Computed values

With PET-OMat-S (machine-learned potential), we obtain for Co3MoPt3Ti (P-4m2, tetragonal) (-2.25% equibiaxial strain in (001)) a volume of 13.5 Å^3/atom.
Calculations on ordered Mg1.5Zn0.5PbS2Se (P1, triclinic) with r²SCAN yield a volume of 26.4 Å^3/atom.
With PBEsol, we obtain for Al5Mn2Sc (I4/mmm, tetragonal) (-0.8% equibiaxial strain in (001)) a volume of 14.7 Å^3/atom.
Calculations on CoCuRuTi3 (I4/mmm, tetragonal) (I4/mmm-type order, 80% pairs of dissimilar atoms) with MACE-MPA-0 (machine-learned potential) yield a volume of 14.3 Å^3/atom.
Calculations on AlHf5Hg4 (P4/mmm, tetragonal) with r2SCAN+SOC yield a volume of 20.0 Å^3/atom.
Calculations on Fr2H6Hf (P-3m1, trigonal) with HSE06 yield a volume of 21.3 Å^3/atom.
Calculations on ordered LaNiSn0.5Si0.5C (P4mm, tetragonal) with r²SCAN yield a volume of 17.6 Å^3/atom.
With LDA, we obtain for Cs3VTe4 (I-43m) a volume of 41.9 Å^3/atom.
Calculations on CN3V2W2 (Cmmm, orthorhombic) with r²SCAN yield a volume of 9.6 Å^3/atom.
With r2SCAN+SOC, we obtain for Ge2La3Sn4 (C2/m, monoclinic) a volume of 28.0 Å^3/atom.
With r²SCAN, we obtain for GeMnSc (P-62m, hexagonal) a volume of 17.5 Å^3/atom.
With r²SCAN, we obtain for ZrRhP (Pnma) a volume of 15.3 Å^3/atom.
With r²SCAN, we obtain for Ir5Ni4 (I4/mmm, tetragonal) a volume of 12.9 Å^3/atom.
With r2SCAN-L, we obtain for Sr5Ba (P4/mmm) a volume of 55.8 Å^3/atom.
Calculations on C6Nb5Ta (R32, rhombohedral) with PBEsol yield a volume of 12.9 Å^3/atom.
Calculations on CoPtAl2 (P21) with HSE06 (remark: doubtful) yield a volume of 13.7 Å^3/atom.